First-principles data

formula  space group  system  method  ionization potential [eV]
Cd2MgS2Se (100)  Imm2, No. 44  10.4 Å thick layer  LDA  6.21
BeO (beryllium oxide)  P63/m, No. 176  (0001) surface plane, 4.1 Å thick layer  GGA-PBEsol  7.22
K4H3F  I4/mmm  (100) surface, 5.5 Å film  r²SCAN  3.92
CaTl2Br4 (calcium thallium bromide)  C2/m, No. 12  (100) surface plane, 6.1 Å thick layer  r²SCAN  6.56